First-principles data

Crystal & Symmetry & System & Theory & Remark & Surface energy γ [J/m^2] \\
\hline
Al2BP2As & P3m1 & (11-20) surface, 9.2 Å film & TPSS & doubtful: it includes the strain energy of another functional's geometry & 0.8 \\
(010) orthorhombic Ta$_{5}$Cr surface & Cmmm & 13.6 Å film & BEEF-vdW & doubtful: it includes the strain energy of another functional's geometry & 2.5 \\
(11$\bar{2}$0) rhombohedral Sr$_{2}$BiI surface & R$\bar{3}$m & 9.7 Å film & HSE06 & - & 0.5 \\
(010) monoclinic InAlTe$_{3}$ surface & P2$_{1}$/c & 8.1 Å film & PBEsol & - & 0.2 \\
PtPdCu2 & Fm-3m & (110) surface, 4.2 Å film & r2SCAN & - & 1.7 \\
(100) tetragonal Al$_{3}$B$_{2}$As$_{5}$ surface & I$\bar{4}$m2 & 3.7 Å film & LDA & doubtful: it includes the strain energy of another functional's geometry & 0.8 \\
(100) tetragonal Y$_{2}$ScGe$_{2}$ surface & P4/mbm & 3.6 Å film & r²SCAN+SOC & doubtful: it includes the strain energy of another functional's geometry & 1.6 \\
(100) tetragonal Nb$_{4}$WSi$_{3}$ surface & I4/mcm & 9.9 Å film & HSE06 & doubtful: it includes the strain energy of another functional's geometry & 2.8 \\
(11$\bar{2}$0) trigonal BaSr$_{2}$Ca$_{4}$ surface & P3m1 & 4.0 Å film & AM05 & doubtful: it includes the strain energy of another functional's geometry & 0.7 \\
(11$\bar{2}$0) trigonal SrLaIr$_{2}$Ga$_{2}$ surface & P$\bar{3}$m1 & 6.4 Å film & HSE06 & doubtful: it includes the strain energy of another functional's geometry & 1.2 \\
(010) monoclinic La$_{6}$GeSe$_{5}$ surface & C2/m & 19.3 Å film & PET-OMAD-S (machine-learned potential) & - & 0.7 \\
(100) triclinic HgTl$_{4}$S$_{2}$ surface & P$\bar{1}$ & 15.5 Å film & MS-PBEl & doubtful: it includes the strain energy of another functional's geometry & 0.1 \\
Hf2NbCN2 & I4mm & (110) surface, 4.5 Å film & r2SCAN & - & 1.7 \\
(11$\bar{2}$0) hexagonal Ag$_{3}$Cu surface & P$\bar{6}$m2 & 8.4 Å film & LDA & doubtful: it includes the strain energy of another functional's geometry & 1.3 \\
GeTe & P4/m & (001) surface, 9.9 Å film & AM05 & - & 0.4 \\
(100) tetragonal Au$_{4}$In surface & I4/m & 6.6 Å film & TM & doubtful: it includes the strain energy of another functional's geometry & 1.3 \\
(11$\bar{2}$0) trigonal HfZrBiSb surface & P$\bar{3}$m1 & 10.3 Å film & LDA & doubtful: it includes the strain energy of another functional's geometry & 1.4 \\
(110) tetragonal Ta$_{5}$W$_{4}$Cu surface & P4/mmm & 9.1 Å film & PBEsol & - & 3.0 \\
(11$\bar{2}$0) rhombohedral Bi$_{2}$AsS surface & R$\bar{3}$m & 4.0 Å film & TM & doubtful: it includes the strain energy of another functional's geometry & 0.3 \\
PdZn5 & Amm2 & (010) surface, 8.4 Å film & HSE06 & doubtful: it includes the strain energy of another functional's geometry & 0.9 \\
CmO2 & Fm-3m & (111) surface, 9.3 Å film & PBEsol+SOC & - & 0.8 \\
(100) tetragonal UBiTe surface & P4/nmm & 8.7 Å film & PBEsol & - & 0.8 \\
Pb5S2SeTe2 & C2/m & (010) surface, 6.5 Å film & HSE06 & - & 0.5 \\
ScTe & P4/nmm & (110) surface, 11.3 Å film & PBEsol & - & 0.4 \\
(11$\bar{2}$0) hexagonal TiMoAlC surface & P6$_{3}$mc & 7.5 Å film & r2SCAN & - & 2.7 \\
Ag3Al4 & R-3m & (0001) surface, 15.2 Å film & PBEsol & - & 1.1 \\
(100) tetragonal MgNi$_{2}$Si$_{2}$ surface & I4/mmm & 5.7 Å film & HSE12s & doubtful: it includes the strain energy of another functional's geometry & 1.4 \\
(0001) rhombohedral Ti$_{2}$Pt$_{3}$Zn$_{2}$ surface & R$\bar{3}$m & 13.2 Å film & LDA & doubtful: it includes the strain energy of another functional's geometry & 1.1 \\
ScZr2Co & Pnma & (100) surface, 12.3 Å film & HSE06 & doubtful: it includes the strain energy of another functional's geometry & 1.8 \\
(111) L12 TaRh$_{3}$ surface & - & 6.7 Å film & optPBE-vdW & doubtful: it includes the strain energy of another functional's geometry & 2.5 \\
(100) orthorhombic In$_{3}$P$_{2}$As surface & Pmn2$_{1}$ & 6.3 Å film & LDA & doubtful: it includes the strain energy of another functional's geometry & 0.8 \\
galena (lead sulfide) & - & (110) face, 12.5 Å film & LDA & doubtful: it includes the strain energy of another functional's geometry & 0.5 \\